DFT results

According to HSE06 on r²SCAN+rVV10 geometries, a vacuum-separated ZrO₂ (112) slab containing 8 cation planes and constructed from the tetragonal structure (space group P42/nmc) (indexed on a 3.6 × 3.6 × 5.2 Å cell, with 1 × (O added as a peroxide) on each face per 37 Å² cell) (remark: this method missed its lab check; the k-mesh can miss a band edge) has an ionisation energy (from the bulk band edge, mean of both faces) of 8.17 eV. At the ωB97X-D3(BJ) level, the gas-phase reaction Al(CH3)3 + cyclo[NHSiH2NHSiH2] → Al(cyclo[NSiH2NHSiH2])(CH3)2 + CH4 (second reactant: a molecular model of a silazane ring of two Si; surface modeled: silicon nitride) shows a Al-C distance (reacting bond in the first reactant) of 1.96 Å, a Al-C Mayer bond order (reacting bond in the first reactant) of 1.05 and a Hirshfeld charge on the Al in the first reactant of 0.59 e. According to r²SCAN, cubic molybdenum (space group No. 229) (in shear on (001) along [100], other stresses relaxed) has a strain energy (at 21% shear strain) of 226.2 meV/atom, a strain energy (at 24.5% shear strain) of 304.9 meV/atom, a strain energy (at 26.2% shear strain) of 348.6 meV/atom and a strain energy (at 28% shear strain) of 392.9 meV/atom. At the LAK on r²SCAN geometries level, an O atom (bonded to 1 In, 1 Ga and 2 Zn at 1.91 to 2.34 Å) in amorphous InGaZnO4 of low density (4.75 g/cm³) (defect-free, quenched sample 6) (remark: such values missed their lab check; a learned potential made the glass) shows a quadrupole coupling C_Q of ¹⁷O of -2.12 MHz. According to a collision-limit estimate on ωB97M-V//PBE0-D3(BJ), the gas-phase reaction [AlH2F]2 → 2 AlH2F (remark: not checked against measurements) has a log10 of an upper bound on the high-pressure rate constant in s⁻¹ (200 °C) of -1.2, a log10 of an upper bound on the high-pressure rate constant in s⁻¹ (300 °C) of 2.2 and a log10 of an upper bound on the high-pressure rate constant in s⁻¹ (400 °C) of 4.5. At the rev-vdW-DF2//r²SCAN+rVV10 level, the reaction HfCp(NMe2)3 → C11H22HfN3* + H* (by C-H scission; HfCp(NMe2)3 = (cyclopentadienyl)tris(dimethylamido)hafnium) at a full inhibitor layer of 1,3-dimethylimidazol-2-ylidene (bound by IMe → C5H7N2* + ½ H2; 3.4 per nm²) on clean W(110) surface (1.48 nm² cell) (remark: not checked against measurements; a product has no bond to the surface, and might desorb) shows a reaction energy (from the separated reactants to the adsorbed products) of 0.19 eV. At the r²SCAN level, an O atom (neighbours In at 2.11 Å (which has 5 O), In at 2.14 Å (6 O), In at 2.18 Å (5 O); 2.56 Å from the defect) at an O vacancy (charge +2; the missing O was bonded to 1 In, 2 Ga and 1 Zn; nearest metals In at 2.2 Å, Ga at 2.2 Å, Ga at 2.4 Å, Zn at 3.1 Å and Ga at 3.2 Å) in amorphous InGaZnO_x (In/Ga/Zn molar ratio 4/2/3) (remark: not checked against measurements; a learned potential made the glass; the structure isn't a minimum in HSE06; without the cell's charged background, about 0.2 eV higher per unit of positive charge; with the core hole its sign may differ) shows an initial-state O 1s binding-energy shift (relative to its element's mean in the defect-free film) of 0.31 eV and an initial-state O 1s binding-energy shift (relative to the same atom without the defect) of 0.68 eV. According to harmonic transition-state theory on r²SCAN+rVV10//rev-vdW-DF2, the reaction CF2C(O)CC(CF3)O* → CC(CF3)O* + CF2CO* on Rh(211) (remark: the same calculation in rev-vdW-DF2 missed its lab check on barriers; the slab's lower magnetic state isn't used) has a log10 of the forward rate constant in s⁻¹ (200 °C) of 3.3, a log10 of the forward rate constant in s⁻¹ (300 °C) of 5.0, a log10 of the forward rate constant in s⁻¹ (400 °C) of 6.2 and a log10 of the backward rate constant in s⁻¹ (300 °C, per site at unit coverages) of -3.6. At the PBEsol ΔSCF on r²SCAN+rVV10 geometries level, a C atom (in C3H10HfNO2; bonded to 2 H, N and C) of the adsorbed product of the step O-Hf(NEtMe)2(OH)* + H2O → O-Hf(NEtMe)(OH)2* + HNEtMe (earlier: Hf(NEtMe)4 binds at O-H and loses NEtMe as HNEtMe, then H2O replaces the grafted group's NEtMe with OH, releasing HNEtMe) on SiO₂(101) (α-cristobalite, single SiOH: 4.9 nm⁻²) (coverage 0.61 per nm²) (remark: not checked against measurements; the product may have lower forms) shows a core-level C 1s binding-energy shift (relative to C bonded to 2 H, N and C in gaseous Hf(NEtMe)4) of 0.39 eV. According to rev-vdW-DF2//r²SCAN+rVV10, the etch step *OH + *OH → *O + H2O(g) (H2O forming from OH and a neighbouring OH; once the site has reacted with 2 HF) on a-HfO₂ surface, no adsorbates (1.19 nm² cell) (remark: not checked against measurements; one patch of a glass that a learned potential made; the initial surface may have a lower form) has an activation barrier of 1.51 eV and a reverse barrier (from the adsorbed products) of 0.55 eV. At the PBEsol level, Si-substituted rutile TiO₂ (1 Si_Ti per 8-f.u. cell) ((001) film at -2% biaxial strain, space group C2/m, the ideal rutile cell's axes a ≤ b) (remark: the same calculation in PBEsol on the r2SCAN+rVV10 structure missed its lab check) shows an optical permittivity along a of 6.85, an optical permittivity along b of 6.85 and an optical permittivity along c of 7.96. According to r²SCAN-D4//ωB97X-D3(BJ), the gas-phase dissociative electron attachment e⁻ + SnH2(NHMe2) → SnH(NHMe2)⁻ (as loosely held pieces) + H (remark: not checked against measurements) has a thermochemical threshold energy at 0 K of 2.03 eV.